First-principles data

We ran the study of a defect (r2SCAN+rVV10, against HSE06's band edges) on a selenium vacancy defect in chalcopyrite copper aluminum diselenide and found that its defect formation energy E_f (E_F at midgap, most favorable chemical potentials) is 2.40 eV.
We ran r²SCAN on AlBN2 (P21) and found that its D_calc is 2.93 g/cm³, its formation energy with respect to competing phases is 55 meV per atom and its crystal binding energy relative to isolated atoms is 6.29 eV/atom.
When Fe6 Mo1 Ta2 (P6̄m2) is calculated with r²SCAN, the largest site-resolved magnetic moment is 2.68 μB, the μ_0M_s is 1.39 T, the magnitude of the spin polarisation of the Fermi-level density of states is 23 % and the energy change from FM to the most stable non-FM ordering is 10 meV per magnetic atom.
We ran r²SCAN on V11Mn8Al5 (P4/mmm) and found that its formation energy is -0.29 eV/atom.
We ran r2SCAN+U on Al1 O5 Ru1 V1 (P2₁/c) and found that its largest site-resolved magnetic moment is 1.44 μB, its μ_0M_s is 0.00 T and its magnitude of the spin polarisation of the Fermi-level density of states is 0.00 %.
When Ag1 S3 Ta1 (Cc) is calculated with r²SCAN, the formation energy is -0.81 eV/atom.
We ran r2SCAN+rVV10 on the (310) face of As1 La4 Sb3 (Pm3̄m) and found that its surface energy is 0.90 J m⁻².
When In2 Mo1 O3 (P1̄) is calculated with r²SCAN, the mean atomic volume is 17.2 Å3/atom.
When Mn2 Pd3 V1 (Amm2) is calculated with r²SCAN, the formation energy is -0.33 eV/atom.
We ran r²SCAN on Al1 F1 O2 Sr1 (P6₃/mmc) and found that its theoretical bandgap energy is 5.10 eV.
We ran r2SCAN+rVV10 on Hf1 Sb1 Se6 Si1 (C2/m) and found that its formation energy is -0.71 eV/atom.
We ran HSE06 on vanadium pentoxide (C2/c) and found that its theoretical bandgap energy is 2.99 eV. In experiments on V2O5 (Pmmn), the band gap is 2.3 eV.
We ran r²SCAN on Hf1 La1 Nb1 O5 (R3̄m) and found that its mean atomic volume is 14.1 Å3/atom.
When C5 Ca2 Co5 Y3 (P4₂) (double counting: fixed, bands: r2scan, kelvin: 600) is calculated with r2SCAN+DMFT at 600 K with a fixed double counting, the relative DMFT spectral weight of the magnetic ions at the poorer gap edge (taken as 0 for no gap or a gap set by a wide band) is 0.00 %.
We ran r²SCAN on strontium arsenide (Cmcm) and found that its formation energy is -1.30 eV/atom. In experiments on Sr3As2 (phase not stated), the formation enthalpy is -147.3 kcal/mol (298 K).
When Ga2GeSb (I-42d) is calculated with r²SCAN, the total magnetic moment per atom is 0.00 μB per atom.